First-principles data

An In atom (bonded to 6 O; 3.67 Å from the defect) at an O vacancy (charge 0; the missing O was bonded to 2 In and 2 Zn; nearest metals Zn at 1.5 Å, In at 1.9 Å, In at 2.0 Å, Zn at 2.9 Å and Zn at 3.5 Å) in amorphous 5:1:3 indium-gallium-zinc oxide was studied in LAK on r2SCAN geometries (remark: such values missed their lab check, which had only other elements; a learned potential made the glass; the structure isn't a minimum in HSE06), where its QCC C_Q for In-115 equals -239 MHz.

An In atom (neighbours O at 2.10, 2.16, 2.19 and 2.20 Å; H at 1.80 Å; nearest metal Zn at 3.10 Å; 1.8 Å from the defect) at an O vacancy with one H 3.7 Å away (charge +1; as H on metal; the missing O was bonded to 3 In and 2 Zn; the metals nearest to the vacant site are Zn at 2.2 Å, In at 2.2 Å, In at 2.3 Å, In at 2.5 Å and Zn at 2.5 Å) in amorphous 2:1:3 indium-gallium-zinc oxide was studied in LAK on r2SCAN geometries (remark: such values missed their lab check, which had only other elements; a learned potential made the glass; the sign means little, as η is near 1), where its QCC C_Q for In-115 equals -228 MHz and its η (EFG) equals 0.96.

An In atom (with a share of the trapped electrons; neighbours O at 2.09, 2.23, 2.28 and 2.32 Å; nearest metal Zn at 3.12 Å; 2.8 Å from the defect) at interstitial H (charge -1; as a hydroxyl; nearest metals In at 2.4 Å, In at 2.6 Å, Zn at 2.7 Å, Zn at 2.7 Å and In at 2.8 Å) in amorphous In-Zn oxide (In:Zn = 2:1) was studied in LAK on r2SCAN geometries (remark: such values missed their lab check, which had only other elements; a learned potential made the glass; it may ionize in a larger cell; metals trap two of the electrons, and in HSE06 such forms are almost never as stable as charge +1), where its QCC C_Q for In-115 equals -173 MHz and its η (EFG) equals 0.82.

Within HSE06 on r2SCAN geometries, an In atom (bonded to 5 O; to 6 O without the defect; 2.46 Å from the defect) at an O vacancy holding one H (charge +1; as H on metal; the missing O was bonded to 4 In; nearest metals In at 2.3 Å, In at 2.4 Å, In at 2.5 Å, In at 2.5 Å and In at 3.0 Å) in am-In2O3 (remark: such values missed their lab check, which had only other elements; a learned potential made the glass; the sign means little, as η is near 1) is found to have a QCC C_Q for In-115 of -288 MHz.